DFT results

Crystal, Space group, Theory, ΔEf [eV per atom]
As4Th3, "R-3m, no. 166", r2SCAN+rVV10, -1.3